[ωB97M-V//ωB97X-D3(BJ)] the gas-phase dissociative ionization e⁻ + WOS → WS + O⁺ + 2 e⁻ (remark: not checked against measurements; a ground state's spin is unsure; spin-contaminated): thermochemical onset at 0 K = 20.63 eV
[r²SCAN] amorphous GaZnO_x (Ga/Zn = 5/1), H atom (neighbours Ga at 1.67 Å (which has 3 O), Ga at 1.88 Å (3 O); nearest O at 2.71 and 2.72 Å) at an O vacancy holding one H (charge 0; as H on metal; the missing O was bonded to 3 Ga; nearest metals Ga at 1.8 Å, Ga at 1.9 Å, Ga at 2.8 Å, Ga at 2.9 Å and Zn at 3.4 Å) (remark: not checked against measurements; a learned potential made the glass; the structure isn't a minimum in HSE06; this form is never the stable one in HSE06): isotropic hyperfine coupling a_iso(¹H) = 87 MHz, smallest-magnitude eigenvalue of the ¹H hyperfine matrix = 79.0 MHz, principal hyperfine parameter Aii of ¹H (second largest in magnitude) = 80.0 MHz, largest-magnitude principal value of the ¹H hyperfine tensor = 102 MHz
[r2SCAN with spin–orbit coupling + a Boltzmann size-effect model] Li2IrIn (space group F-43m), averaged over orientations, single crystal with fully diffuse surfaces (remark: not checked against measurements; its bulk resistivity comes from a calculation that missed its lab check): electrical resistivity at T = 295 K for a square cross-section interconnect line with 5 nm width = 32.0 μΩ-cm, electrical resistivity at T = 295 K for a square cross-section interconnect line with 10 nm width = 20.5 μΩ-cm, electrical resistivity at T = 295 K for a square cross-section interconnect line with 20 nm width = 14.7 μΩ-cm, electrical resistivity at T = 295 K for a square cross-section interconnect line with 50 nm width = 11.2 μΩ-cm
[rev-vdW-DF2] SiF2(CH3)2/Mo(110): ΔE_ZPE upon adsorption = 0 eV, net QTAIM charge on the adsorbate = -0.09 e, ΔWF on adsorption, 1.12 nm² per adsorbate = -0.44 eV, top harmonic vibrational frequency of the adsorbed species = 3023 1/cm
[ωB97M-V without VV10//ωB97X-D3(BJ)] gaseous FNO, name: nitrosyl fluoride: permanent dipole moment (PDM) = 1.47 D
[RPBE] Co substituting for Si at the coincidence interface of B20 CoSi(001) with O-terminated α-quartz SiO2(0001), one antisite atom per 1.54 nm², matched at 8:7 surface cells, rotated by 0°, SiO2 strained by 2.9% and 1.8% (remark: the same calculation in r2SCAN missed its lab check; an idealized interface, with no sites tried inside the SiO2; the partner has distorted; the host has moments that may be an artifact; the interface was relaxed in a higher electronic state; the conductor would break within itself first; the fracture surfaces are metastable; the bare oxygen-rich face may have a lower form): per-antisite change in the ideal work of separation (Rice–Wang), CoSi fracture surface, negative if embrittling = -0.70 eV
[PBE0-D3(BJ)//ωB97X-D3(BJ)] reaction TaHF4(g) → TaF4(g) + H(g) (remark: not checked against measurements): bond dissociation energy at 0 K = 2.81 eV
[r2SCAN+rVV10//rev-vdW-DF2] sigma-Nb2Al (remark: not checked against measurements): Gibbs free energy of formation at 200 °C (harmonic approximation) = -0.318 eV/atom, Gibbs free energy of formation at 300 °C (harmonic approximation) = -0.313 eV/atom, Gibbs free energy of formation at 400 °C (harmonic approximation) = -0.307 eV/atom
[ωB97M(2)//PBE0-D3(BJ)] the gas-phase reaction SnMe3(OSiH3) → SnMe2(OSiH3) + Me: bond dissociation enthalpy at 298 K = 296.3 kJ mol⁻¹
[transition-state theory on ωB97M-V//r2SCAN+rVV10] model SiOCH: methylated a-SiO2, 2.8 Si-CH3 nm⁻², 1.4 OH nm⁻², reaction O-H* + Ru(dmpd)2 → O-Ru(dmpd)* + Hdmpd (Ru(dmpd)2 = bis(2,4-dimethylpentadienyl)ruthenium) at a full inhibitor layer of acetic acid (bound by AcOH + OH* → C2H3O2* + H2O; 0.7 per nm²), lateral cell area 1.45 nm², under 10 Pa of gas (remark: not checked against measurements; a higher saddle may lie on the way; from a constrained structure, not a true saddle; one patch of a glass that a learned potential made; the slab may have a lower form; the true top may be higher; with estimated vibrations): log10 of net reaction events per site per second at 150 °C, disregarding competing reactions = -24.2, log10 of net reaction events per site per second at 250 °C, disregarding competing reactions = -19.7, log10 of net reaction events per site per second at 350 °C, disregarding competing reactions = -16.6
[r2SCAN ΔSCF on r2SCAN+rVV10 geometries] unpassivated silicon (100) in the p(2×2) tilted-dimer structure, Br atom (bonded to Si of the surface; one of 2 alike) of reacted Br2 (split into 2 × Br (on Si)), coverage 0.85 × 10¹⁴ cm⁻² (remark: its lab check passed, but had no case like this; other products may be lower): Br 3d5/2 binding energy (referenced to the vacuum level of the adsorbate-free surface, calibrated to one measured line) = 74.14 eV
[harmonic transition-state theory on optB88-vdW//rev-vdW-DF2] surface reaction Pt(CH3)3_ads → Pt(CH3)2_ads + CH3_ads over Pt(111) (remark: the same calculation in rev-vdW-DF2 missed its lab check on barriers): 200 °C forward rate constant, log10(k/s⁻¹) = 5.6, 300 °C forward rate constant, log10(k/s⁻¹) = 6.8, 400 °C forward rate constant, log10(k/s⁻¹) = 7.7, 300 °C reverse rate constant per site at unit coverages, log10(k/s⁻¹) = 3.7
[r²SCAN] hydrogen interstitial (H_i) in amorphous In-Ga oxide with In:Ga = 1:5, q = +1, H attached to an O that binds Ga at 1.87 Å and 1.89 Å, with the second-nearest O 1.72 Å from H (remark: a learned potential made the glass; this method's wavenumbers just missed their lab check): O-H stretching vibration wavenumber without anharmonic correction = 3222 1/cm, interatomic distance of the O–H bond = 0.989 Å, net atomic charge of H from Bader analysis = 0.62 e
[HSE06 (partly with r2SCAN force constants) + T-matrix and Boltzmann transport] 3C-SiC (space group F-43m), vacancy on the Si sublattice, charge state +2, free-carrier scattering neglected, defect concentration 1 × 10²⁰ cm⁻³ (remark: the same calculation in r2SCAN missed its lab check on dopants that give free carriers; the defect's scattering is probably a little low; the change in the bonds probably reaches beyond the atoms calculated; rough, as its electronic state depends on the k-points; a lower structure may have been missed; this charge state may not be the stable one): ⟨τph-def⁻¹⟩ at 2 THz = 1.3 ns⁻¹, ⟨τph-def⁻¹⟩ at 3 THz = 7.6 ns⁻¹, ⟨τph-def⁻¹⟩ at 4 THz = 28 ns⁻¹, ⟨τph-def⁻¹⟩ at 6 THz = 180 ns⁻¹, ⟨τph-def⁻¹⟩ at 8 THz = 220 ns⁻¹, ⟨τph-def⁻¹⟩ at 12 THz = 130 ns⁻¹
[B3LYP-D4/C-PCM with no outer waters] aqueous [Zn(C4H5NO4)(H2O)3], octahedral, singlet, ligand bound by 1 amine N and 2 carboxyl O; ligand, in any protonation state: iminodiacetate: shortest Zn–O(carboxyl) bond length = 2.074 Å, length of the longest zinc–carboxyl oxygen bond = 2.079 Å, d(Zn–N_amine) = 2.158 Å, r_min(Zn–O_water) = 2.142 Å, length of the longest zinc–water bond = 2.188 Å
[r²SCAN] low-density a-InGaZnO4 model with ρ = 4.75 g·cm⁻³, O atom (bonded to 2 In, 1 Ga and 1 Zn; to 2 In and 1 Ga without the defect; 3.99 Å from the defect) at interstitial H (charge +1; as a hydroxyl; nearest metals Zn at 2.4 Å, In at 2.5 Å, Zn at 2.6 Å, Ga at 3.3 Å and Ga at 3.7 Å) (remark: not checked against measurements; a learned potential made the glass; without the cell's charged background, about 0.2 eV higher per unit of positive charge; with the core hole its sign may differ): initial-state chemical shift of the O 1s binding energy from its mean in the defect-free film = 0.83 eV, ΔEB(O 1s, initial state) with respect to the same site in the defect-free cell = 0.73 eV
[r2SCAN+rVV10] pristine MgO(100), C atom (bonded to 3 H and N; one of 2 alike) of intact adsorbed SiMe3(NMe2), coverage 0.71 × 10¹⁴ cm⁻²: minimum bond distance r_min(C–H) = 1.09 Å, longest C-H bond distance = 1.10 Å, r(C-N) = 1.47 Å, perpendicular height above the outermost heavy atom of the adsorbate-free substrate = 2.9 Å
[ωB97M-V//ωB97X-D3(BJ)] gaseous AlH(NMe3), name: hydrido(trimethylamine)aluminium: Al 3p AO contribution to the ionized MO (vertical ionization) = 38 %, Al 3s AO contribution to the ionized MO (vertical ionization) = 38 %, H 1s AO contribution to the ionized MO (vertical ionization) = 17 %, hole-orbital RMS radius (vertical ionisation) = 1.9 Å
[HSE06 ΔSCF] HfO2/SiO2 bilayer on (110) silicon, Si atom (bonded to 4 O at 1.58 to 1.81 Å; 3.3 Å from the defect's centre; 1.3 Å into the amorphous SiO2 from the Si/SiO2 interface at the channel's upper face) at a Si dangling bond (backed by three Si, a centre of the Pb family) (charge +1; 0.5 Å into the Si from the Si/SiO2 interface at the channel's upper face) in a stack (remark: atoms' shifts narrowly missed their lab check; one small model of the interface; the frozen core made Si's shifts 12% too large in test molecules; includes this model's interface dipole): Si 2p binding energy shift with respect to the average in the interior of defect-free silicon = 3.88 eV
[r2SCAN+rVV10] tetragonal (P42/nmc) Hf0.5Zr0.5O2 with Cd on 9.38% of the cation sites and compensating vacancies on 4.69% of the O sites, stress-free, one quasi-random Zr15Hf14Cd3O61 cell (remark: the tetragonal cell is distorted, and is tetragonal only on average): effective coordination number of Cd = 6.3, mean Cd bond length = 2.322 Å, effective coordination number of Hf = 6.7, mean Hf bond length = 2.135 Å, effective coordination number of Zr = 6.7, mean Zr bond length = 2.147 Å
[r²SCAN] ZrO2 (space group P42/nmc), tetragonal structure, in shear on (010) along [100], other stresses relaxed (remark: past the first instability in r2SCAN): true shear stress at a shear strain of 22.8% = 22.6 GPa, true shear stress at a shear strain of 24.5% = 20.8 GPa
[LAK + defect scattering theory] TaSi2 (space group P6222), interstitial H (remark: not checked against measurements): direction-averaged residual resistivity per atomic percent in the dilute limit = 3.33 μΩ cm per at.%
[rev-vdW-DF2] adsorbed SiCl4 on bare Al(111), non-dissociative adsorption, θ = 0.91 nm⁻² (remark: the same calculation in r2SCAN+rVV10 missed its lab check; at best metastable, as a reacted form is lower in r2SCAN+rVV10): adsorption energy (negative if bound) = -0.38 eV
[HSE06 (partly with r2SCAN force constants) + T-matrix and Boltzmann transport] C (space group Fd-3m), substitutional Pd atom (Pd(C)), defect charge -1, spin moment 3 μB, phonon-electron scattering not included (remark: the same calculation in r2SCAN missed its lab check on dopants that give free carriers; leaves out scattering by the defect's spin or reorientation; from a small supercell, whose images affect the defect strongly): defect concentration nd that lowers κL by 10% at 300 K = 1.3e+18 cm⁻³, defect concentration nd that lowers κL by 50% at 300 K = 1.9e+19 cm⁻³
[r2SCAN+rVV10] amorphous SiO2 network averaging 1/6 OH group per Si atom (model stoichiometry Si36O75H6), reaction Si-OH + H2 → Si-H + H2O of one molecule with one Si-OH bond, at one typical 1.62 Å bond of the attacked SiO4 unit, leaving O attached to 1 H and 1 Si, its other bond at 116° to this one (remark: the glass is a bond-switching model): ΔZPE of the pre-reaction complex (vs. free molecule + bare glass) = 0.11 eV, ΔE_ZPE at the TS (vs. free gas + empty glass) = 0.14 eV, ΔE_ZPE for the reaction of the free gas with the empty glass, with the by-product removed to the gas phase = 0.16 eV
[HSE06 (partly with r2SCAN force constants) + T-matrix and Boltzmann transport] zinc-blende InP, Nb dopant on an In site (Nb(In)), neutral defect with 2 unpaired electrons, concentration 1 × 10²⁰ cm⁻³ (remark: the same calculation in r2SCAN missed its lab check; leaves out scattering by the defect's spin or reorientation; from a small supercell, whose images affect the defect strongly): mean phonon-defect scattering rate at 0.5 THz (mass perturbation only) = 0.0017 ns⁻¹, mean phonon-defect scattering rate at 1 THz (mass perturbation only) = 0.035 ns⁻¹, mean phonon-defect scattering rate at 1.5 THz (mass perturbation only) = 0.32 ns⁻¹, mean phonon-defect scattering rate at 2 THz (mass perturbation only) = 2.6 ns⁻¹, mean phonon-defect scattering rate at 3 THz (mass perturbation only) = 8.3 ns⁻¹
[binary-encounter-Bethe (BEB) theory on Hartree-Fock orbitals with an ωB97M-V threshold] gaseous LuI, name: lutetium monoiodide (remark: not checked against measurements; Hartree-Fock's electronic state may differ from DFT's): total electron-impact ionization cross section at 50 eV = 10.7 Å², total electron-impact ionization cross section at 70 eV = 10.4 Å², total electron-impact ionization cross section at 100 eV = 9.49 Å², total electron-impact ionization cross section at 200 eV = 7.12 Å², total electron-impact ionization cross section at 500 eV = 4.25 Å², total electron-impact ionization cross section at 1000 eV = 2.70 Å²
[ωB97X-D3(BJ)] gaseous SiCl⁻, triplet, anion of: chlorosilylidyne radical: Si partial atomic charge (Hirshfeld) = -0.61 e, Cl partial atomic charge (Hirshfeld) = -0.39 e, Hirshfeld ρs(Si) = 1.84, Hirshfeld ρs(Cl) = 0.16
[PBE0-D3(BJ)//ωB97X-D3(BJ)] gaseous AlH(NEtMe2), name: (ethyldimethylamine)hydridoaluminium (remark: not checked against measurements; more diffuse functions might bind the anion more; the ion is at best metastable): negative-ion vertical detachment energy (ion made up of loosely held fragments) = 0.42 eV
[ωB97X-D3(BJ)] gaseous BOF2, name: difluorooxoboron: B partial atomic charge (Hirshfeld) = 0.39 e, O partial atomic charge (Hirshfeld) = -0.12 e, net charge on each F atom from Hirshfeld population analysis = -0.14 e, Hirshfeld ρs(B) = 0.04, Hirshfeld ρs(O) = 0.91, per-atom F Hirshfeld spin population = 0.03
[B2GP-PLYP-D3(BJ)//ωB97X-D3(BJ)] gas-phase dissociative electron attachment e⁻ + GaCl(NMe2)2 → Ga(NMe2)2⁻ + Cl (remark: not checked against measurements): thermochemical onset at 0 K = 2.97 eV
[transition-state theory on r2SCAN+rVV10] bare C54-TiSi2(001), reaction [C6H6N]* + Ru(tmm)(CO)3 → [C6H6N]Ru(tmm)(CO)2* + CO (Ru(tmm)(CO)3 = tricarbonyl(trimethylenemethane)ruthenium) at a full inhibitor layer of aniline (bound by aniline → C6H6N* + H*; 4.5 per nm²), less one molecule per cell,, 1.57 nm² cell, gas at 10 Pa (remark: not checked against measurements; from a constrained structure, not a true saddle; the final products' energy is unknown; the slab has a lower form; with estimated vibrations): log10 of net reaction events per site per second at 150 °C, disregarding competing reactions = -33.7, log10 of net reaction events per site per second at 250 °C, disregarding competing reactions = -27.7, log10 of net reaction events per site per second at 350 °C, disregarding competing reactions = -23.6